DFT results

CsIO4 (cesium metaperiodate) (Pnma) | r2SCAN | me* along b 0.77 m_e | conduction-band effective mass along c 0.81 m_e | electron effective mass along the a axis 0.85 m_e
AlCrHf2 (P4/mmm) | r2SCAN | (ρλ)_max (worst transport axis) 24.5 ×10⁻¹⁶ Ω m² | current spin polarisation P -23 %